AlNi6Ta (P6_3/mmc, No. 194), Zn_{i} | r²SCAN (remark: with one Ni atom pushed out of its site) | insertion voltage V_ins (one Zn atom added): -2.11 V | ΔV on adding one Zn atom: 19.8 Å^3